Calculated properties

Crystal  Space group  System  Functional  Remark  Result
single Cl adatom on a freestanding 1T-HfS2 monolayer  -  -  rev-vdW-DF2  one charge is never the lowest in HSE06 (negative U); such values missed their lab check  (1+/0) thermodynamic transition level above the valence band edge 0.69 eV; (1+/0) thermodynamic transition level below the conduction band edge 0.53 eV; vacuum-referenced (+1/0) charge transition level -5.83 eV; (0/1-) thermodynamic transition level above the valence band edge 0.05 eV; (0/1-) thermodynamic transition level below the conduction band edge 1.17 eV; vacuum-referenced (0/-1) charge transition level -6.47 eV
monoclinic ZrO2  -  Zr-site Re (Re_Zr), spin-polarized, total moment 1 μB at charge state +2 and 2 μB at charge state +1  r2SCAN + one-dimensional multiphonon theory with HSE06 coupling  other routes probably dominate; such values missed their lab check badly, and real capture can be far faster  direct MPE electron capture cross section at 300 K (initial charge +2) 1.4e-22 cm²
Ga-Zn-O in the amorphous phase (Ga:Zn at. ratio 2:1)  -  Zn atom (bonded to 4 O; 3.41 Å from the defect) at an O vacancy holding one H (charge -1; as H on metal; the missing O was bonded to 2 Ga and 2 Zn; nearest metals Ga at 1.1 Å, Ga at 1.7 Å, Zn at 2.5 Å, Ga at 3.2 Å and Zn at 3.4 Å)  HSE06 on r2SCAN geometries  such values missed their lab check; a learned potential made the glass; metals trap two of the electrons, and in HSE06 such forms are almost never as stable as charge +1; includes a lasting rearrangement of the glass  nuclear quadrupole coupling constant C_Q of ⁶⁷Zn -31.5 MHz
low-density a-InGaZnO4 (ρ = 5.53 g/cm³)  -  O atom (bonded to 1 In, 1 Ga and 2 Zn; 3.23 Å from the defect) at an O vacancy holding one H (charge +1; as H on metal; the missing O was bonded to 2 In, 1 Ga and 1 Zn; nearest metals Ga at 1.8 Å, In at 2.2 Å, In at 2.6 Å, Zn at 3.6 Å and Zn at 3.7 Å)  LAK on r2SCAN geometries  such values missed their lab check; a learned potential made the glass; includes a lasting rearrangement of the glass  oxygen-17 quadrupolar coupling C_Q -3.41 MHz
amorphous In-Ga-Zn oxide (In:Ga:Zn = 5:1:6)  -  O atom (bonded to 3 In and 1 Ga at 1.93 to 2.35 Å), defect-free, quenched sample 4  LAK on r2SCAN geometries  such values missed their lab check; a learned potential made the glass  oxygen-17 quadrupolar coupling C_Q -2.13 MHz
Zr3As2  Pnma, no. 62  r2SCAN-relaxed structure, b < c < a  LAK + Boltzmann transport with a constant mean free path  not checked against measurements  orbital magnetoresistance with the field perpendicular to the current (three-axis average, field × mean free path = 100 T nm) 5.2 %; orbital magnetoresistance with the field perpendicular to the current (three-axis average, field × mean free path = 1000 T nm) 100 %; longitudinal orbital MR ratio [ρ(B) − ρ(0)]/ρ(0) at Bℓ = 100 T nm, three-axis mean 2.3 %; longitudinal orbital MR ratio [ρ(B) − ρ(0)]/ρ(0) at Bℓ = 1000 T nm, three-axis mean 29 %
amorphous In-Ga-Zn oxide (In:Ga:Zn = 1:1:2)  -  O atom (neighbours Ga at 1.80 Å (which has 4 O), Zn at 1.96 Å (4 O), Zn at 1.96 Å (4 O)), defect-free, quenched sample 2  HSE06 ΔSCF on r2SCAN geometries  not checked against measurements; a learned potential made the glass  O 1s core-level binding energy shift relative to the O average in the defect-free film -0.05 eV
Pt_3/c-TaN(100) (clean surface, distorted cubic substrate)  -  lowest-energy geometry found, no chemical reaction with the support  PBEsol  the same calculation in r2SCAN+rVV10 missed its lab check; the program warned about an electronic state; a soft, vacancy-free slab, unlike the real crystal  average binding energy per atom of the supported cluster, free-atom reference (positive = bound) 5.70 eV
Cl-passivated Si(100)-2×1 with each dimer atom bonded to one Cl  -  reaction Cl* + PH3 → PH2* + HCl, 1.18 nm² supercell  r2SCAN+rVV10  this method missed its lab check on barriers  activation barrier from the adsorbed state 0.94 eV; ΔE_TS (vs. separated reactants) 0.80 eV
RhAl  Pm-3m, no. 221  free-standing [110] nanowire (d = 1.83 nm), 84 atoms/cell, cell formula Al42Rh42, 300 K, I ∥ wire axis  RPBE on rescaled r2SCAN geometries  not checked against measurements; the k-mesh may miscount a channel  ballistic conductance 11.2 G₀; conductance per unit cross-section in the ballistic limit 0.321 ×10¹⁵ S/m²; ballistic conductance per unit area relative to bulk 0.765; electrical conductivity normalized to the bulk value for the same constant relaxation time 0.417
alpha-quartz SiO2  P3_221, no. 154  Si-site Au (Au_Si), M_tot = 1 μ_B at q = -2, M_tot = 0 μ_B at q = -3, metastable state at q = -2  r2SCAN  an unsure charge correction  mass-weighted lattice relaxation ΔQ between the -2 and -3 charge states 6.30 amu^½ Å; peak atomic displacement for the -2/-3 charge-state pair 0.58 Å
gas-phase reaction HF + Si(OSiH3)3 → H + SiF(OSiH3)3  -  second reactant: a molecular model of an E′ centre, which is a threefold Si with an unpaired electron; surface modeled: silica  ωB97X-D3(BJ)  -  entropy of reaction at 298 K and 1 bar -64.8 J/(mol K); zero-point energy correction to the reaction enthalpy -12.4 kJ/mol
In-Ga-O in the amorphous phase (In:Ga at. ratio 1:1)  -  O atom (bonded to 3 Ga at 1.83 to 2.14 Å), quenched structure 4, no defects  HSE06 on r2SCAN geometries  such values missed their lab check; a learned potential made the glass  oxygen-17 quadrupolar coupling C_Q 6.45 MHz
[GeCl4(OH)2]²⁻(aq)  -  octahedral, S = 0  B3LYP-D4/C-PCM with no outer waters  -  shortest Ge–Cl bond length 2.344 Å; longest Ge–Cl bond distance 2.459 Å; Ge–OH bond length 1.854 Å
clean AlN (11-20)  -  reaction Si (adatom) + Al (top layer) → Si (top layer) + Al (adatom) (an adatom's exchange into the top layer), 1.07 nm² surface cell  RPBE//r2SCAN+rVV10  not checked against measurements; its electronic state is in doubt  activation energy E_a 1.58 eV; reverse barrier height E_b,rev 1.94 eV
gas-phase reaction AsBr3 + H2O → AsBr2(OH) + HBr  -  -  transition-state theory on r2SCAN-D4//PBE0-D3(BJ)  not checked against measurements; the barrier from the reactants' complex may be much higher  log10 k_eff (s⁻¹) per molecule at 100 Pa co-reactant pressure and 200 °C -2.7; log10 k_eff (s⁻¹) per molecule at 100 Pa co-reactant pressure and 300 °C -1.8; log10 k_eff (s⁻¹) per molecule at 100 Pa co-reactant pressure and 400 °C -1.1
α-Al  -  O at an interstitial site (O_i), lowest-energy state along the hop path  r2SCAN  the same calculation in PBEsol missed its lab check  one third of the trace of the isotropic elastic dipole tensor, Tr(P)/3 (positive if the defect expands the lattice) 5.4 eV
HfZrO4  Pc  Ga on Hf's site, polar orthorhombic phase, Hf and Zr in alternate (001) planes, charge 0, spin 1/2, about C1 symmetry, nucleus: O with 2 Hf at 2.02 to 2.23 Å and 1 Zr at 2.17 Å, 2.61 Å from the atom with the most spin  DD-PBE0 on HSE06 geometries  a lower, rearranged state exists  ¹⁷O A_iso -13.3 MHz; electron–nuclear dipolar coupling constant T for ¹⁷O (A∥ = A_iso + 2T) -14.2 MHz; nuclear quadrupole coupling constant of ¹⁷O 1.84 MHz; spin-up minus spin-down electron count in the atom's Voronoi cell 0.082 electrons
one Fe atom on free-standing monolayer 1H-WSe2 with one Se vacancy in the upper face  -  where it lands from below  r2SCAN+rVV10  -  Bader charge of Fe 0.60 e; site-projected moment of Fe (Hirshfeld scheme) 2.94 μ_B; M_tot 4 μ_B; shortest iron–selenium distance 2.38 Å; shortest iron–tungsten distance 3.02 Å
Pd3B  Pnma, no. 62  crystal structure from r2SCAN, cell edges c, a, b in order of increasing length  PBEsol + Boltzmann transport with a constant mean free path  not checked against measurements  orbital magnetoresistance with the field perpendicular to the current (three-axis average, field × mean free path = 100 T nm) 2.6 %; orbital magnetoresistance with the field perpendicular to the current (three-axis average, field × mean free path = 1000 T nm) 46 %; longitudinal orbital MR ratio [ρ(B) − ρ(0)]/ρ(0) at Bℓ = 100 T nm, three-axis mean 1.4 %; longitudinal orbital MR ratio [ρ(B) − ρ(0)]/ρ(0) at Bℓ = 1000 T nm, three-axis mean 25 %
aqueous half-reaction [MoOF3(OH)(H2O)] + H⁺ + e⁻ ⇌ [MoOF3(H2O)2]  -  -  LC-ωPBE-D3(BJ)/SMD//B3LYP-D4 with no outer waters  the same calculation in ωB97M-V/SMD missed its lab check; the method's mean absolute error on like measurements is 0.44 V  standard reduction potential vs. SHE 0.89 V
monoclinic HfO2  -  Hf-site As (As_Hf), charge -1, atom: O with 3 Hf at 2.08 to 2.13 Å and 1 As at 2.60 Å, 2.6 Å from the defect  r2SCAN  -  net Bader charge on O in the ground state -1.30 e; Bader charge difference Δq of O (defective minus pristine crystal) 0.05 e
one Rh atom on suspended single-layer h-BN with a double vacancy  -  -  RPBE on r2SCAN+rVV10 geometries  not checked against measurements; leaving the opening costs more  E_b for penetration through the sheet, from the landing site 0.80 eV
Cp adsorbed on Rh(111) precovered with 4.0 CO per nm²  -  1.01 nm² cell  RPBE//rev-vdW-DF2  the same calculation in rev-vdW-DF2 missed its lab check on clean surfaces  ΔE_form (ref. CH4(g) and H2(g)) 5.49 eV; change in E_ads with respect to the pristine surface (positive = less strongly bound) -0.05 eV
surface step MoF5* + H* ⟶ MoF4* + HF* on Mo3Si(110) terminated by Si  -  -  harmonic transition-state theory on RPBE//rev-vdW-DF2  a lower path, on which other bonds change too, may exist  log10 of the forward rate constant in s⁻¹ at 200 °C, per site at unit coverages 2.7; log10 of the forward rate constant in s⁻¹ at 300 °C, per site at unit coverages 4.7; log10 of the forward rate constant in s⁻¹ at 400 °C, per site at unit coverages 6.1
amorphous In-Ga-Zn oxide (In:Ga:Zn = 1:3:6)  -  Ga atom (neighbours O at 1.85, 1.91 and 1.92 Å; nearest metal Ga at 3.11 Å; 1.71 Å from the defect) with the most spin in its sphere at an O vacancy (charge +1; the missing O was bonded to 1 In, 2 Ga and 1 Zn; nearest metals Ga at 1.7 Å, Zn at 2.2 Å, In at 2.6 Å, Ga at 2.8 Å and Ga at 3.1 Å)  HSE06 on r2SCAN geometries  not checked against measurements; a learned potential made the glass; this method's Ga and In couplings were 30 to 70% too small in two measured radicals; the isotropic part lacks core polarization; this form is never the stable one in HSE06  isotropic average Tr(A)/3 of the ⁶⁹Ga hyperfine tensor 2352 MHz; principal hyperfine parameter A_ii(⁶⁹Ga), smallest by absolute value 2288 MHz; principal ⁶⁹Ga HFCC (middle in magnitude) 2290 MHz; largest-magnitude principal component of the gallium-69 hyperfine interaction 2477 MHz
LaNi2In  Pmma, no. 51  r2SCAN-optimized geometry with lattice parameters b < a < c  LAK  -  ballistic conductance per unit area across the (111) plane 0.446 ×10¹⁵ S/m²
Cu substituting for Al at the coincidence interface of Al3Sc(111) with Ti-terminated TiN(111)  -  one solute atom per 0.87 nm², matched at 1:4 surface cells, rotated by 0°, TiN strained by -3.4% and -3.4%  r2SCAN  not checked against measurements; an idealized interface, with no sites tried inside the TiN  impurity segregation energy at the most favourable site with respect to a substitutional lattice site in bulk Al3Sc (negative = exothermic) 0.21 eV
TiSi2  Fddd, no. 70  vacancy-mediated migration of Ge, Si-site substitutional–vacancy pair, vacancy also on the Si site, a shortest and c longest axis  RPBE on r2SCAN geometries  the same calculation in r2SCAN missed its lab check  diffusion activation energy at constant vacancy concentration 0.43 eV
gaseous BaF  -  name: barium monofluoride  ωB97X-D3(BJ)  -  ZPE 0.029 eV; vibrational wavenumber in the harmonic approximation 470 cm-1
MoCl(OH)⁻ formation by electron attachment to gas-phase MoOCl(OH) with loss of a neutral oxygen atom  -  -  r2SCAN-D4//ωB97X-D3(BJ)  not checked against measurements  thermochemical reaction threshold ΔE(0 K) 5.36 eV
bare Ru(0001) slab  -  reaction HfI4 → HfI3* + I* at a full inhibitor layer of aniline (bound by aniline → C6H6N* + ½ H2; 1.9 per nm²), 1.57 nm² supercell  rev-vdW-DF2//r2SCAN+rVV10  not checked against measurements; an unconfirmed saddle; the inhibitors move aside, over an unknown barrier  ΔE_TS (vs. separated reactants) -3.59 eV; E_TS(inhibited) − E_TS(uninhibited), each at its best site 1.34 eV